DFT results

Compound & Space group & System & Method & Electronic DOS in a window of about ±0.4 eV centered on the Fermi energy [states/eV per atom] \\
\hline
AlB2-type yttrium diboride & No. 191 & substitutional barium on the yttrium site (Ba_Y), 1-in-8 replacement & WC & 0.427 \\